First-principles data

GaCd2LiSe3S (space group No. 9) / GGA-PBEsol / E_f: -0.71 eV/atom
FeHf2Si (space group No. 63) / MACE-MPA-0 (machine-learned potential) / E_f: -0.56 eV/atom
Mo2Ta2S5Te3 (space group P3m1) / DFT-LDA (remark: doubtful: it includes the strain energy of another functional's geometry) / E_f: -0.79 eV/atom
AlGaNSb (space group No. 156) / PET-MAD-S 1.6 (machine-learned potential) / E_f: 0.00 eV/atom
ReSnTe4 (space group No. 10) / r²SCAN+rVV10 / E_f: 0.00 eV/atom
Sn2SSe3 (space group No. 8), Cm atomic arrangement with 46% mixed pairs / r²SCAN+D3(BJ) / E_f: -0.36 eV/atom
YScSb (space group I4/mmm) / PET-OMat-S (machine-learned potential) / E_f: -0.85 eV/atom
NiAs-type BiPt (space group No. 194) / r²SCAN+SOC / E_f: -0.15 eV/atom
SbTlF6 (space group No. 148) / GGA-PBEsol / E_f: -2.27 eV/atom
SnNa2SeTe (space group No. 11) / optB88-vdW (remark: doubtful: it includes the strain energy of another functional's geometry) / E_f: -0.77 eV/atom
Co2NbGe (space group No. 225) / RPA@PBEsol (remark: doubtful: it includes the strain energy of another functional's geometry) / E_f: -0.17 eV/atom
Al3V4 (space group No. 139) / PET-OMAD-S (machine-learned potential) / E_f: -0.15 eV/atom